crystal & symmetry & case & theory & result \\
\hline
CdGeN2 & P3m1 & +3% biaxial strain in the (0001) plane & WC & electronic density of states near the Fermi level (within about 0.2 eV) 0.165 states/eV per atom; average v_F 1.770 10⁵ m/s \\
fluorite-type tin dioxide & - & - & GGA-PBE & electronic density of states near the Fermi level (within about 0.2 eV) 0.015 states/eV per atom \\
AgNiCuBi & P3m1 & on the lattice of AgAuCuBi & WC & electronic density of states near the Fermi level (within about 0.2 eV) 0.486 states/eV per atom \\
Ga3P2Sb & P3m1 & on the lattice of Ga3As2Sb & RPBE & electronic density of states near the Fermi level (within about 0.2 eV) 0.046 states/eV per atom \\
Pd2Ru3Ge2Si3 & Cmmm & - & GGA-PBEsol & electronic density of states near the Fermi level (within about 0.2 eV) 0.315 states/eV per atom; polycrystalline shear modulus in the Voigt-Reuss-Hill approximation 62.03 GPa; modulus of elasticity (Hill average) 170.0 GPa; ν (Hill average) 0.370; longitudinal sound velocity v_l (polycrystalline) 5.707 km s⁻¹; speed of sound (shear waves, polycrystal) 2.589 km s⁻¹ \\
TiNbRu2 & Pmma & - & GGA-PBE & electronic density of states near the Fermi level (within about 0.2 eV) 0.662 states/eV per atom \\
ordered Hf0.5Zr0.5N & P-6m2 & +1.5% biaxial strain in the (10-10) plane & GGA-PBEsol & electronic density of states near the Fermi level (within about 0.2 eV) 0.275 states/eV per atom; energy difference ΔE with respect to the unstrained lattice 9.130 meV per atom; mean in-plane normal stress in the tension-positive convention 8.371 GPa \\
AlBAs2 & P-6m2 & - & PBE+D3 & electronic density of states near the Fermi level (within about 0.2 eV) 0.068 states/eV per atom \\
Fe2Pd & Fmmm & - & GGA-PBEsol & electronic density of states near the Fermi level (within about 0.2 eV) 0.864 states/eV per atom; average v_F 3.368 10⁵ m/s; spin polarisation in the vicinity of the Fermi level -60.72 %; maximum site-projected spin moment 2.856 Bohr magnetons \\
Ru2Ta3 & P4/mmm & at 4.5 GPa & GGA-PBEsol & electronic density of states near the Fermi level (within about 0.2 eV) 0.945 states/eV per atom \\
SnNbTe4 & P3m1 & +0.75% biaxial strain in the (0001) plane & rVV10 & electronic density of states near the Fermi level (within about 0.2 eV) 0.871 states/eV per atom; energy difference ΔE with respect to the unstrained lattice 0.737 meV per atom; mean in-plane normal stress in the tension-positive convention 0.504 GPa \\
copper gallium diselenide & Pmn21 & +2% biaxial strain in the (100) plane & GGA-PBEsol & electronic density of states near the Fermi level (within about 0.2 eV) 0.060 states/eV per atom; energy difference ΔE with respect to the unstrained lattice 5.583 meV per atom; mean in-plane normal stress in the tension-positive convention 1.924 GPa \\